DFT results

TiNiPtAl (F-43m) was studied in PET-OMat-S (machine-learned potential), where its energy of formation equals -0.80 eV per atom.
Zr3SeS5 (R3) (biaxially strained by +1% in the (0001) plane) was studied in HSE06+D3 (remark: without LO-TO splitting), where its top optical phonon equals 326 cm⁻¹.
Within DFT-LDA, Rb2ScInI4Br2 (P-1) is found to have a volume of 37.9 Å³ per atom.
NbRhCo2 (P4/mmm) was studied in DFT (PBEsol), where its bulk modulus equals 268 GPa.
Within DFT (PBEsol), rocksalt TiC (Fm-3m) (uniaxial strain ε = +1% along [111]) is found to have a lowest optical phonon at the zone centre (negative if imaginary) of 532.0 cm⁻¹.
Within rSCAN, Ir3Co (Pm-3m) (using the Ir3Rh cell parameters) is found to have a calculated band gap of 0.00 eV.
Within DFT-LDA, LuTaSe4 (C2/c) is found to have a density of states within about 0.4 eV of the Fermi level of 0.090 states/eV per atom.
Within HSE06 hybrid DFT, LaNiAs (P6_3/mmc) is found to have an energy of formation of -1.25 eV per atom.
Mg3Ir2RhIn3 (P-62m) was studied in DFT-LDA, where its density of states within about 0.2 eV of the Fermi level equals 0.457 states/eV per atom.
ordered PtSe0.5S0.5 (Fmmm) (uniaxial strain ε = -0.75% along [100]) was studied in PET-OMAD-S (machine-learned potential), where its energy relative to the unstrained cell equals 0.378 meV/atom and its uniaxial stress, positive in tension equals -0.827 GPa.
RbSnSb (R3m) was studied in r2SCAN meta-GGA, where its lattice constant a equals 4.431 Å, its lattice constant c equals 20.83 Å, its density equals 4.584 g/cm³ and its mean distance to the nearest neighbour equals 3.197 Å.
sulvanite-type Cu3VTe4 was studied in PET-OMAD-S+D3(BJ) (machine-learned potential), where its energy of formation equals -0.07 eV per atom.